Simulation summary

orthorhombic NaSc3HgSb2As2 [Cmm2] by vdW-DF-C09 (remark: doubtful: it includes the strain energy of another functional's geometry) → ΔH_mix relative to NaSc3HgSb4 (P-43m) and NaSc3HgAs4 (P-43m) -1.796 meV atom⁻¹